CuCsC2 (space group P4_2/mmc) / DFT-r2SCAN / formation energy: 0.22 eV/atom